First-principles data

PBEsol run on AlClH6O4 in C2/c, monoclinic, neutral copper interstitial (Cu(i)), 48-atom simulation cell finished: largest shift of a host atom = 0.575 Å
LDA run on BaSrTiSnO6 in Pmm2, neutral O vacancy (next to 1 Ti), 30-atom cell finished: largest shift of a host atom = 0.270 Å